compound & case & functional & result \\
\hline
polar orthorhombic HfO$_2$ (space group Pca2₁) & (111) film, +3% epitaxial strain & r2SCAN+rVV10 & effective coordination number of Hf 6.6; mean bond length around Hf 2.142 angstrom; effective coordination number of O 3.3; mean bond length around O 2.143 angstrom \\
t-Hf$_{0.5}$Zr$_{0.5}$O$_2$ (P42/nmc) & on a (011) polar-phase template at +1% epitaxial strain, in its own energetically favored orientation, one Hf$_{16}$Zr$_{16}$O$_{64}$ quasirandom configuration & r2SCAN+rVV10 & effective coordination number of Hf 6.1; mean bond length around Hf 2.125 angstrom; effective coordination number of Zr 6.2; mean bond length around Zr 2.143 angstrom; effective coordination number of O 3.1; mean bond length around O 2.133 angstrom \\